Calculated properties

Compound, Method, Remark, "Formation energy (gas-phase references: CH4, H2O, H2) [eV]"
CCCHCO adsorbed on the Rh(100) surface, RPBE//rev-vdW-DF2, the same calculation in rev-vdW-DF2 missed its lab check, 6.35